First-principles data

Calculations on CuHf2P in P21/m, monoclinic with DFT-r2SCAN yield a distance between the nearest copper and phosphorus atoms of 2.32 Å and a distance between the nearest hafnium and phosphorus atoms of 2.67 Å.
Calculations on Al2Au5Zn in C2/c, monoclinic with DFT-r2SCAN yield a distance between the nearest gold and zinc atoms of 2.52 Å and a distance between the nearest gold and aluminum atoms of 2.56 Å.
With r2SCAN+U, we obtain for Ag3Br2Cl6U in C2/m, monoclinic a distance between the nearest uranium and chlorine atoms of 2.54 Å and a distance between the nearest silver and bromine atoms of 2.62 Å.
With r2SCAN+U, we obtain for Cl6LiNa2Ti in P1, triclinic a distance between the nearest titanium and chlorine atoms of 2.42 Å, a distance between the nearest lithium and chlorine atoms of 2.49 Å and a distance between the nearest sodium and chlorine atoms of 2.73 Å.
With DFT-r2SCAN, we obtain for Cu2La5Sn in I4/mcm, tetragonal a Cu–Cu nearest-neighbor distance of 2.96 Å, a distance between the nearest lanthanum and copper atoms of 3.06 Å and a distance between the nearest lanthanum and tin atoms of 3.39 Å.
Calculations on Ca2Cu2GaMg3 in Cm, monoclinic with DFT-r2SCAN yield a distance between the nearest copper and gallium atoms of 2.48 Å, a distance between the nearest magnesium and copper atoms of 2.60 Å and a distance between the nearest calcium and copper atoms of 2.77 Å.
With r2SCAN+rVV10, we obtain for BiLiS4U in Imma, orthorhombic a distance between the nearest lithium and sulfur atoms of 2.56 Å, a distance between the nearest uranium and sulfur atoms of 2.68 Å and a distance between the nearest bismuth and sulfur atoms of 2.81 Å.
With DFT-r2SCAN, we obtain for FO4Rb3Te in P-43m, cubic a distance between the nearest tellurium and oxygen atoms of 1.82 Å, a distance between the nearest rubidium and oxygen atoms of 2.88 Å and a distance between the nearest rubidium and fluorine atoms of 2.95 Å.